First-principles data

Crystal	Symmetry	Case	Theory	Remark	Result
La<sub>2</sub>Mn<sub>3</sub>Cu<sub>9</sub>P<sub>7</sub>	P-6	(11-20)-oriented surface, outermost layer MnCu, subsurface Cu and, on the other side, outermost layer P, subsurface CuP	DFT-r2SCAN	-	mean surface energy 1.20 J/m²; mean tensile surface stress averaged over directions 1.2 N/m
Rb<sub>2</sub>Pt<sub>3</sub>S<sub>4</sub>	Fmmm	vacancy on the sulfur sublattice (V<sub>S</sub>)	DD-RSH-CAM	-	transition level above valence band (+1/0) 0.42 eV; transition level below conduction band (+1/0) 2.61 eV; transition level above valence band (0/-1) 2.63 eV; transition level below conduction band (0/-1) 0.40 eV
YPdAu<sub>2</sub>	Pmmn	(001)-oriented surface, outermost layer 2 Au, subsurface Pd	DFT-r2SCAN	-	tensile surface stress averaged over directions 1.2 N/m
Ca<sub>4</sub>P<sub>6</sub>O<sub>19</sub>	P-1	vacancy on the oxygen sublattice (V<sub>O</sub>), atomic position 2i: 0.18, 0.97, 0.44	DD-RSH-CAM	further charges may be stable	transition level above valence band (+2/+1) 3.94 eV; transition level below conduction band (+2/+1) 6.19 eV; transition level above valence band (+1/0) 4.58 eV; transition level below conduction band (+1/0) 5.55 eV
CeNi<sub>2</sub>Al<sub>3</sub>	P6/mmm	(10-11)-oriented surface, outermost layer half a plane of Al, subsurface Ni	DFT-r2SCAN	-	surface energy 1.76 J/m²
Zn2YLaAs2O2	P4mm	H_i	DFT-HSE06	-	transition level above valence band (+1/-1) 0.74 eV; transition level below conduction band (+1/-1) 0.83 eV
rhombohedral AlF<sub>3</sub>	-	germanium at the aluminum position (Ge<sub>Al</sub>)	DFT-HSE06	further charges may be stable	transition level above valence band (+1/-1) 6.44 eV; transition level below conduction band (+1/-1) 4.08 eV
Ruddlesden-Popper Sr<sub>3</sub>Fe<sub>2</sub>O<sub>6</sub>	-	(001)-oriented surface, outermost layer O, subsurface Sr, from the bulk band edges	DFT-HSE06	-	ionization energy 4.89 eV
Li2TaNbO6	R3	Tm on Li's site, site 3a at 0 0 0	r2SCAN with HSE06 band edges	further charges may be stable	emission width at 300 K (hole capture at charge +1) 0.67 eV
BaCa<sub>2</sub>(CO<sub>3</sub>)<sub>2</sub>F<sub>2</sub>	Cmcm	(110)-oriented surface, outermost layer half a plane of Ba, subsurface 2 O, from the bulk band edges	DFT-r2SCAN	-	ionization energy 5.42 eV
Y<sub>6</sub>VO<sub>12</sub>	R-3	(10-11)-oriented surface, outermost layer O, subsurface V	DFT-r2SCAN	-	work function 7.59 eV
rutile GeO<sub>2</sub>	-	arsenic-nitrogen pair (As<sub>Ge</sub>–N<sub>O</sub>)	DFT-HSE06	As_Ge–N_O(+6) may not be converged; the host may rearrange around As_Ge–N_O(+6); N_O(+5) can rearrange into a lower defect; N_O(+5) may not be converged; the host may rearrange around N_O(+5)	binding energy (positive if they attract) (Fermi level at the valence band's top) -0.76 eV